Compound, Space group, System, Functional, Remark, γ_surf [J m-2]
Zr2Co3Al, P63/mmc, "(10-10) surface, 8.7 Å film", HSE03, doubtful: it includes the strain energy of another functional's geometry, 2.39